Computed values

Calculations on the neutral V_La defect in CuLaMg4 [P-62m] (relative to the pure elements, supercell of 54 atoms) with DFT-PBEsol yield a ΔE_f of 2.61 eV. With r2SCAN+SOC, we obtain for a neutral Pd vacancy (14-fold site) in Pd3Ni3Ag2Sn4 [P2/m] (24-atom cell, from the pure elements) (remark: doubtful: it includes the strain energy of another functional's geometry) a ΔE_f of 0.78 eV. Calculations on the neutral V_As defect (site 7 of 8) in AlIn7As8 [R3m] (relative to the pure elements, supercell of 48 atoms) with DFT (r2SCAN) yield a ΔE_f of 2.92 eV. With DFT-PBEsol, we obtain for a neutral Ir-on-Ni antisite (site 6 of 7) in IrNi14Ga [Amm2] (48-atom cell, from the pure elements) a ΔE_f of 0.51 eV. Calculations on the neutral V_Ti defect (next to 3 Cu, 6 Ga and 4 Ti) in Ga3CuTi3 [C2/m] (relative to the pure elements, supercell of 42 atoms) with MACE-MPA-0 (machine-learned potential) yield a ΔE_f of 1.82 eV. Calculations on a neutral Mg interstitial in Ba3SrMg8 [R3m] (48-atom cell, from the pure elements) with hybrid DFT (HSE06) (remark: doubtful: it includes the strain energy of another functional's geometry) yield a ΔE_f of 1.61 eV. With DFT-PBEsol, we obtain for a neutral Fe vacancy (site 2 of 2) in MnFe6Ga [P-6m2] (24-atom cell, from the pure elements) (remark: doubtful) a ΔE_f of 2.02 eV. With DFT-PBEsol, we obtain for the neutral V_Cu defect (next to 6 Au, 4 Cu and 2 Pt) in Cu3Au2Pt [C2/m] (relative to the pure elements, supercell of 36 atoms) a ΔE_f of 0.90 eV. With DFT-PBEsol, we obtain for a neutral F interstitial in CsZnAs [P63/mmc] (24-atom cell, from the pure elements) a ΔE_f of -3.48 eV. With DFT-PBEsol, we obtain for a neutral O interstitial in Nb2Cr [I4/mmm] (27-atom cell, Nb-rich) a ΔE_f of -2.03 eV. With MS0, we obtain for a neutral Pd vacancy (site 3 of 5) in MnPd14Cu [P4/mmm] (32-atom cell, from the pure elements) (remark: doubtful: it includes the strain energy of another functional's geometry) a ΔE_f of 1.62 eV. Calculations on the neutral V_Ga defect (site 1 of 3) in Ga3InN2As2 [Pm] (relative to the pure elements, supercell of 32 atoms) with DFT (LDA) (remark: doubtful: it includes the strain energy of another functional's geometry) yield a ΔE_f of 1.90 eV.